Computed values

crystal; space group; system; method; remark; result
orthorhombic Cu5Pt3; Cmmm; neutral Pt vacancy (next to 10 Cu and 2 Pt), supercell size: 32 atoms; DFT (PBEsol); -; average DOS within approximately ±0.4 eV of the Fermi level 0.681 states/eV per atom
rhombohedral calcium stannate (CaSnO3); R-3; Ir substituting for Sn, substituted fraction x = 1/8; HSE06 hybrid DFT; -; "calculated energy of the lowest unoccupied state relative to the highest occupied state 1.783 eV; total magnetic moment per cell 1 μ_B; maximum atom-resolved spin moment 0.747 μ_B"
tetragonal Au6CuIn2; P4_2/mnm; (001) face, 8.0 Å thin film; DFT (PBEsol); -; specific surface energy 1.15 J m-2
MgAl2Se4; R-3m; -; HSE06+D3; -; m_e* 0.20 mₑ
tetragonal AgGe2Y2; P4/mbm; Si substituting for Ge, substituted fraction x = 1/12; HSE06 hybrid DFT; -; average DOS within approximately ±0.4 eV of the Fermi level 0.348 states/eV per atom
monoclinic AsPSr2Zn; P2_1/m; -; SOGGA; doubtful: it includes the strain energy of another functional's geometry; formation energy -0.83 eV per atom
rhombohedral MgPb3S2Se2; R3m; (11-20) face, 8.2 Å thin film; HISS+SOC; -; calculated electronic band gap 1.96 eV
triclinic Br2CuFeI2; P1; -; r²SCAN+rVV10; -; maximum atom-resolved spin moment 3.734 μ_B
Zr2Zn2GaAl; -; (11-20) film, about 8 Å thick, with Sn for the outermost Al; DFT (PBEsol); -; "average nearest-neighbor distance 2.635 Å; separation of the outermost nuclei along the surface normal 7.047 Å; separation between a replacement atom and the closest atom in the rest of the thin film 2.682 Å"
orthorhombic Cr2CuTe8Ti2; Imm2; -; HSE06 hybrid DFT; -; "average DOS within approximately ±0.4 eV of the Fermi level 0.223 states/eV per atom; spin polarisation of the electronic states near the Fermi level 10.82 %; maximum atom-resolved spin moment 3.364 μ_B; E_mix (ref. Ti4CuTe8 and Cr4CuTe8, both F-43m) -28.16 meV atom⁻¹"
HfTa2SnSe8; P2/m; -; r²SCAN+D3(BJ); -; calculated electronic band gap 0.00 eV
hexagonal CuPSr; P-6m2; neutral He interstitial, supercell size: 24 atoms; r2SCAN meta-GGA; -; average DOS within approximately ±0.4 eV of the Fermi level 0.174 states/eV per atom